DFT results

Task: estimate the r2SCAN+rVV10 result for a free-standing (-111) film of 6 cation layers cut from monoclinic (P21/c) HfO2 (bare, doped with 1 Al for Hf and 1 F for O per 44 Å² cell, dopants in the second cation layer) (remark: not checked against measurements).
Answer: mean change on doping in the bond vectors of cation layer 1 (counted from the face near the dopants) 0.13 Å, mean change on doping in the bond vectors of cation layer 2 (counted from the face near the dopants) 0.21 Å, mean change on doping in the bond vectors of cation layer 3 (counted from the face near the dopants) 0.05 Å, mean change on doping in the bond vectors of cation layer 4 (counted from the face near the dopants) 0.02 Å, mean change on doping in the bond vectors of cation layer 5 (counted from the face near the dopants) 0.01 Å and mean change on doping in the bond vectors of cation layer 6 (counted from the face near the dopants) 0.01 Å

Task: estimate the r2SCAN+rVV10 result for a free-standing (001) film of 6 cation layers cut from polar orthorhombic (Pca21) Hf0.5Zr0.5O2 (polar axis c, Hf and Zr in alternate planes, 1×2 cell, with 2 × (OH⁻ added on the positive face and H⁺ added on the negative face), doped with 2 Sm for Hf and 1 O vacancy per 53 Å² cell, dopants in the middle layers) (remark: not checked against measurements; the doped film is only metastable).
Answer: mean change on doping in the bond vectors of cation layer 1 (counted from the polarization's positive face) 0.04 Å, mean change on doping in the bond vectors of cation layer 2 (counted from the polarization's positive face) 0.05 Å, mean change on doping in the bond vectors of cation layer 3 (counted from the polarization's positive face) 0.19 Å, mean change on doping in the bond vectors of cation layer 4 (counted from the polarization's positive face) 0.39 Å, mean change on doping in the bond vectors of cation layer 5 (counted from the polarization's positive face) 0.51 Å and mean change on doping in the bond vectors of cation layer 6 (counted from the polarization's positive face) 0.48 Å

Task: estimate the r2SCAN+rVV10 result for a free-standing fluorite-type CeO2 (Fm-3m) nanosheet with (111) faces and 6 cation layers (1×2 cell, bare, doped with 1 Zr for Ce per 102 Å² cell, dopants in the middle layers) (remark: not checked against measurements).
Answer: mean change on doping in the bond vectors of cation layer 1 (counted from the surface, mean of both faces) 0.01 Å, mean change on doping in the bond vectors of cation layer 2 (counted from the surface, mean of both faces) 0.01 Å and mean change on doping in the bond vectors of cation layer 3 (counted from the surface, mean of both faces) 0.03 Å

Q: What does r2SCAN+rVV10 give for an unsupported (100) nanosheet comprising 6 cationic layers of orthorhombic Pca21-HfO2 (polar axis c, 1×2 cell, bare, doped with 2 N for O and 1 O vacancy per 51 Å² cell, dopants in the middle layers) (remark: not checked against measurements; the doped film is only metastable)?
A: The mean change on doping in the bond vectors of cation layer 1 (counted from the surface, mean of both faces) is 0.17 Å, the mean change on doping in the bond vectors of cation layer 2 (counted from the surface, mean of both faces) is 0.22 Å and the mean change on doping in the bond vectors of cation layer 3 (counted from the surface, mean of both faces) is 0.25 Å.

Task: estimate the r2SCAN+rVV10 result for a free-standing (001) film of 6 cation layers cut from antipolar orthorhombic (Pbca) Hf0.5Zr0.5O2 (indexed on a 10.0 × 5.2 × 5.1 Å cell, Hf and Zr in alternate planes, bare, doped with 1 Si for Hf per 53 Å² cell, dopants in the second cation layer) (remark: not checked against measurements).
Answer: mean change on doping in the bond vectors of cation layer 1 (counted from the face near the dopants) 0.57 Å, mean change on doping in the bond vectors of cation layer 2 (counted from the face near the dopants) 0.46 Å, mean change on doping in the bond vectors of cation layer 3 (counted from the face near the dopants) 0.09 Å, mean change on doping in the bond vectors of cation layer 4 (counted from the face near the dopants) 0.02 Å, mean change on doping in the bond vectors of cation layer 5 (counted from the face near the dopants) 0.01 Å and mean change on doping in the bond vectors of cation layer 6 (counted from the face near the dopants) 0.00 Å

Task: estimate the r2SCAN+rVV10 result for a free-standing ZrO2 slab (parent phase: tetragonal P42/nmc, orientation: (101), cation layers: 6) (indexed on a 3.6 × 3.6 × 5.2 Å cell, bare, doped with 2 Y for Zr and 1 O vacancy per 45 Å² cell, dopants in the second cation layer) (remark: not checked against measurements).
Answer: mean change on doping in the bond vectors of cation layer 1 (counted from the face near the dopants) 0.53 Å, mean change on doping in the bond vectors of cation layer 2 (counted from the face near the dopants) 0.31 Å, mean change on doping in the bond vectors of cation layer 3 (counted from the face near the dopants) 0.10 Å, mean change on doping in the bond vectors of cation layer 4 (counted from the face near the dopants) 0.04 Å, mean change on doping in the bond vectors of cation layer 5 (counted from the face near the dopants) 0.02 Å and mean change on doping in the bond vectors of cation layer 6 (counted from the face near the dopants) 0.01 Å

Task: estimate the r2SCAN+rVV10 result for a free-standing (101) film of 6 cation layers cut from tetragonal (P42/nmc) ZrO2 (indexed on a 3.6 × 3.6 × 5.2 Å cell, bare, doped with 1 Ge for Zr per 45 Å² cell, dopants in the middle layers) (remark: not checked against measurements).
Answer: mean change on doping in the bond vectors of cation layer 1 (counted from the surface, mean of both faces) 0.11 Å, mean change on doping in the bond vectors of cation layer 2 (counted from the surface, mean of both faces) 0.14 Å and mean change on doping in the bond vectors of cation layer 3 (counted from the surface, mean of both faces) 0.21 Å

Q: What does r2SCAN+rVV10 give for a free-standing (001) film of 6 cation layers cut from monoclinic (P21/c) Hf0.5Zr0.5O2 (Hf and Zr in alternate planes, 2×1 cell, bare, doped with 2 Lu for Hf and 1 O vacancy per 53 Å² cell, dopants in the second cation layer at the face with the lower vacuum level before doping) (remark: not checked against measurements)?
A: The mean change on doping in the bond vectors of cation layer 1 (counted from the face with the higher vacuum level before doping) is 0.04 Å, the mean change on doping in the bond vectors of cation layer 2 (counted from the face with the higher vacuum level before doping) is 0.05 Å, the mean change on doping in the bond vectors of cation layer 3 (counted from the face with the higher vacuum level before doping) is 0.09 Å, the mean change on doping in the bond vectors of cation layer 4 (counted from the face with the higher vacuum level before doping) is 0.20 Å, the mean change on doping in the bond vectors of cation layer 5 (counted from the face with the higher vacuum level before doping) is 0.58 Å and the mean change on doping in the bond vectors of cation layer 6 (counted from the face with the higher vacuum level before doping) is 0.77 Å.

Task: estimate the r2SCAN+rVV10 result for a free-standing (001) film of 6 cation layers cut from antipolar orthorhombic (Pbca) ZrO2 (indexed on a 10.1 × 5.3 × 5.1 Å cell, bare, doped with 2 Gd for Zr and 1 O vacancy per 53 Å² cell, dopants in the outermost cation layer) (remark: not checked against measurements; includes a lasting rearrangement of the host).
Answer: mean change on doping in the bond vectors of cation layer 1 (counted from the face near the dopants) 0.76 Å, mean change on doping in the bond vectors of cation layer 2 (counted from the face near the dopants) 0.35 Å, mean change on doping in the bond vectors of cation layer 3 (counted from the face near the dopants) 0.14 Å, mean change on doping in the bond vectors of cation layer 4 (counted from the face near the dopants) 0.03 Å, mean change on doping in the bond vectors of cation layer 5 (counted from the face near the dopants) 0.02 Å and mean change on doping in the bond vectors of cation layer 6 (counted from the face near the dopants) 0.01 Å

Q: What does r2SCAN+rVV10 give for an unsupported 6-cation-layer Hf0.5Zr0.5O2 (001) slab cleaved from the monoclinic P21/c phase (Hf and Zr in alternate planes, 2×1 cell, bare, doped with 2 N for O and 1 O vacancy per 53 Å² cell, dopants in the middle layers) (remark: not checked against measurements; the doped film is only metastable)?
A: The mean change on doping in the bond vectors of cation layer 1 (counted from the face with the higher vacuum level before doping) is 0.02 Å, the mean change on doping in the bond vectors of cation layer 2 (counted from the face with the higher vacuum level before doping) is 0.04 Å, the mean change on doping in the bond vectors of cation layer 3 (counted from the face with the higher vacuum level before doping) is 0.09 Å, the mean change on doping in the bond vectors of cation layer 4 (counted from the face with the higher vacuum level before doping) is 0.34 Å, the mean change on doping in the bond vectors of cation layer 5 (counted from the face with the higher vacuum level before doping) is 0.20 Å and the mean change on doping in the bond vectors of cation layer 6 (counted from the face with the higher vacuum level before doping) is 0.06 Å.

Task: estimate the r2SCAN+rVV10 result for a free-standing HfO2 slab (parent phase: tetragonal P42/nmc, orientation: (101), cation layers: 6) (indexed on a 3.6 × 3.6 × 5.2 Å cell, bare, doped with 2 Gd for Hf and 1 O vacancy per 45 Å² cell, dopants in the second cation layer) (remark: not checked against measurements; the doped film is only metastable).
Answer: mean change on doping in the bond vectors of cation layer 1 (counted from the face near the dopants) 0.52 Å, mean change on doping in the bond vectors of cation layer 2 (counted from the face near the dopants) 0.34 Å, mean change on doping in the bond vectors of cation layer 3 (counted from the face near the dopants) 0.13 Å, mean change on doping in the bond vectors of cation layer 4 (counted from the face near the dopants) 0.06 Å, mean change on doping in the bond vectors of cation layer 5 (counted from the face near the dopants) 0.03 Å and mean change on doping in the bond vectors of cation layer 6 (counted from the face near the dopants) 0.02 Å

Q: What does r2SCAN+rVV10 give for free-standing TiO2 in the rutile structure (P42/mnm, (110) slab, thickness = 6 cation layers) (2×1 cell, bare, doped with 1 La for Ti and 1 F for O per 38 Å² cell, dopants in the second cation layer) (remark: not checked against measurements)?
A: The mean change on doping in the bond vectors of cation layer 1 (counted from the face near the dopants) is 0.42 Å, the mean change on doping in the bond vectors of cation layer 2 (counted from the face near the dopants) is 0.50 Å, the mean change on doping in the bond vectors of cation layer 3 (counted from the face near the dopants) is 0.08 Å, the mean change on doping in the bond vectors of cation layer 4 (counted from the face near the dopants) is 0.04 Å, the mean change on doping in the bond vectors of cation layer 5 (counted from the face near the dopants) is 0.02 Å and the mean change on doping in the bond vectors of cation layer 6 (counted from the face near the dopants) is 0.01 Å.

Q: What does r2SCAN+rVV10 give for an unsupported 6-cation-layer ZrO2 (001) slab cleaved from the monoclinic P21/c phase (2×1 cell, bare, doped with 1 Ca for Zr and 1 O vacancy per 54 Å² cell, dopants in the second cation layer) (remark: not checked against measurements; includes a move of the O vacancy to the surface)?
A: The mean change on doping in the bond vectors of cation layer 1 (counted from the face near the dopants) is 0.43 Å, the mean change on doping in the bond vectors of cation layer 2 (counted from the face near the dopants) is 0.33 Å, the mean change on doping in the bond vectors of cation layer 3 (counted from the face near the dopants) is 0.06 Å, the mean change on doping in the bond vectors of cation layer 4 (counted from the face near the dopants) is 0.02 Å, the mean change on doping in the bond vectors of cation layer 5 (counted from the face near the dopants) is 0.01 Å and the mean change on doping in the bond vectors of cation layer 6 (counted from the face near the dopants) is 0.01 Å.